Calculated properties

formula	symmetry	case	theory	remark	result
CuAl2-type Ta₂Ni	I4/mcm	point defect Ag_Ni, 1 in 8	rMS-RPBEl	doubtful: it includes the strain energy of another functional's geometry	energy of substitution 2.3 eV
Rb₂PoBr₆	Fm-3m	-	GGA-PBEsol	-	enthalpy of formation -1.3 eV/atom